## AlZn2AgTe4 (space group I-42m), N dopant on a Te site (NTe), at the chemical potential limit most favorable to the defect
r2SCAN+rVV10 with HSE06 band edges results
ΔEf(q = 0) with the Fermi energy at the VBM: 4.09 eV
ΔEf(q = -1) with the Fermi energy at the VBM: 4.14 eV

## CaAl3.6Ga0.4O7 (space group C2/c), substitutionally disordered alloy
DFT (r2SCAN) results
V/N: 12.5 Å³ per atom

## V5Se4 (space group C2/m), tellurium dissolved at low concentration
DFT (r2SCAN) results
remark: it replaces Se; with a chemical potential of -2.12 eV for the replaced atom
solution energy referenced to the solute's elemental chemical potential: -1.22 eV

## BiCa2 (space group I4/mmm), (101) surface plane, Ca termination above Bi, from the bulk band edges
hybrid DFT (HSE06) results
CBM depth below vacuum: 2.21 eV

## Ge0.625Ag0.375S (space group Pnma), substitutionally disordered alloy
r2SCAN+rVV10 results
average Ge–S bond length: 2.63 Å
average Ag–S bond length: 2.71 Å

## MgCdTe2 (space group Cm), Al on Mg's site, site 2a at 0 0 0
hybrid DFT (HSE06) results
(0/+1) level relative to the valence band maximum: 2.36 eV
donor ionization energy (0/+1): 0.03 eV

## r-boron monosulfide, N dopant on a S site (NS), at the chemical potential limit most favorable to the defect
r2SCAN+rVV10 with HSE06 band edges results
ΔEf(q = +1) with the Fermi energy at the VBM: 3.13 eV
ΔEf(q = 0) with the Fermi energy at the VBM: 2.41 eV
ΔEf(q = -1) with the Fermi energy at the VBM: 3.33 eV

## Lu2CoAl3 (space group P63/mmc), (0001) surface, ending in Lu over Co and, on the other side, ending in 3 Al over Lu
DFT (r2SCAN) results
mean specific surface energy: 1.80 J m-2
directionally averaged mean tensile surface stress f: 1.8 N/m

## CdAg2GeS4 (space group I-42m), (101) surface plane, a half layer of Cd termination above S, from the bulk band edges
hybrid DFT (HSE06) results
ionization potential: 6.11 eV

## VBaTlO4 (space group Pnma), (001) surface plane, Ba termination above 2 O, from the bulk band edges
DFT (r2SCAN) results
ionization potential: 4.76 eV

## orthorhombic BWO (space group Pca2_1), Bi_W + W_Bi antisite pair, charge: 0
DFT (r2SCAN) results
ΔE for site exchange of a nearby atom pair: 2.15 eV

## α-SnSe (space group Pnma), interstitial H
hybrid DFT (HSE06) results
(−1/+1) level relative to the valence band maximum: 0.84 eV
(−1/+1) level's depth below the conduction band minimum: 0.20 eV

## Nb3TaLi4O12 (space group R3), W dopant on a Ta site (WTa)
DD-RSH-CAM results
emission linewidth at 300 K for hole capture by the 0 charge state: 0.79 eV

## CsFeCl4 (cesium tetrachloroferrate(III)) (space group Pnma), (001) surface plane, Cl termination above Cl and CsCl2, from the bulk band edges
hybrid DFT (HSE06) results
ionization potential: 8.50 eV

## AlGa4Cu3Y2 (space group P-4m2), (112) surface plane, CuGa termination above Y2CuGa2Al
DFT (r2SCAN) results
mean of the two principal surface stresses (tension positive): 1.4 N/m

## PdSeO4 (palladium selenate) (space group C2/c), H interstitial (H_i)
r2SCAN with HSE06 band edges results
number of unpaired electrons in the +1 charge state: 0.00
number of unpaired electrons in the 0 charge state: 1
number of unpaired electrons in the -1 charge state: 0.00

## SnAl4Se7 (space group Pc), vacant Se site (VSe), 2a (0.37, 0.42, 0.69)
DD-RSH-CAM results
(0/+2) level relative to the valence band maximum: 1.20 eV
(0/+2) level's depth below the conduction band minimum: 2.45 eV
(−2/0) level relative to the valence band maximum: 2.93 eV
(−2/0) level's depth below the conduction band minimum: 0.72 eV

## Zn2Cu2Ca3As4 (space group P-3m1), (0001) surface plane, Zn termination above As
DFT (r2SCAN) results
specific surface energy: 0.52 J m-2

## CuAu-I ordered In0.5Ga0.5As (space group P-4m2), Si–vacancy defect pair (SiGa–VIn), ordered alloy structure
hybrid DFT (HSE06) results
remark: Si_Ga–v_In can rearrange into a lower defect; v_In can rearrange into a lower defect
Eb for p-type limit, EF = Ev (energy released on pairing): 0.36 eV
Eb for neutral pair from neutral constituents (energy released on pairing): 0.99 eV

## Nb8BaO14 (space group Pbam), (110) surface plane, Nb termination above 2 O, from the bulk band edges
DFT (r2SCAN) results
CBM depth below vacuum: 4.25 eV

## RhMgSr2O6 (space group I4/m), (001) surface plane, MgRhO4 termination above Sr2O2, from the bulk band edges
hybrid DFT (HSE06) results
CBM depth below vacuum: 5.72 eV

## Ag3CrF7 (space group Cm), (110) surface, ending in F over Ag
DFT (r2SCAN) results
work function Φ: 6.52 eV

## TiBa2Si2O8 (space group P4bm), H interstitial (H_i)
r2SCAN with HSE06 band edges results
(−1/+1) level relative to the valence band maximum: 4.23 eV
(−1/+1) level's depth below the conduction band minimum: 1.62 eV

## Mg2OSe (space group Pmmn), native Se interstitial (Se_i), at the chemical potential limit most favorable to the defect
r2SCAN with HSE06 band edges results
defect formation energy with EF halfway between the VBM and CBM: 3.32 eV